With DFT-r2SCAN, we obtain for GaN (-1% biaxial strain parallel to (101̄0)) a strain energy per atom of 2.978 meV per atom and a half-trace of the in-plane stress tensor (compression negative) of -4.035 GPa.
With DFT-r2SCAN, we obtain for tetragonal Cs₅AgCl₄ (I4/mmm) (uniaxial strain ε = +0.8% along [001]) a strain energy per atom of 0.238 meV per atom and a uniaxial stress (+ tensile, − compressive) of 0.209 GPa.
With DFT (LDA), we obtain for trigonal Zr₂SnS₂Se₄ (P3m1) (uniaxial strain ε = +2.4% along [112̄0]) a strain energy per atom of 4.429 meV per atom and a uniaxial stress (+ tensile, − compressive) of 2.556 GPa.
Calculations on CsAcSe2 (P63/mmc) (-0.8% biaxial strain in the (11-20) plane) with TPSS yield a strain energy per atom of 0.891 meV per atom and a half-trace of the in-plane stress tensor (compression negative) of -0.436 GPa.
With PET-MAD-S 1.6 (machine-learned potential), we obtain for orthorhombic BaYCuSe₃ (Cmcm) (-3% biaxial strain parallel to (001)) a strain energy per atom of 16.68 meV per atom and a half-trace of the in-plane stress tensor (compression negative) of -3.608 GPa.
With PET-OMAD-S+D3(BJ) (machine-learned potential), we obtain for orthorhombic Zn₂Cd₃SSe₄ (Imm2) (+0.75% biaxial strain parallel to (001)) a strain energy per atom of 0.440 meV per atom and a half-trace of the in-plane stress tensor (compression negative) of 0.381 GPa.
Calculations on MgAgCl3 (R-3) (+3% biaxial strain in the (0001) plane) with DFT-PBEsol yield a strain energy per atom of -0.523 meV per atom and a half-trace of the in-plane stress tensor (compression negative) of 1.671 GPa.
Calculations on SrBi2S6 (P-31m) (-1% uniaxial strain along [1-100]) with SevenNet-l3i5 (machine-learned potential) yield a strain energy per atom of 0.175 meV per atom and a uniaxial stress (+ tensile, − compressive) of -0.196 GPa.